Simulation summary

the Mn-decorated Σ9 [1-10] (221) symmetrical tilt GB in CsCl-type NiAl (Mn on Ni sites) (areal solute density 1.35 atoms/nm²) was studied in RPBE (remark: not checked against measurements; a lower structure may exist), where its most-stable-site segregation energy, bulk NiAl same-site reference, negative when bound equals -0.43 eV.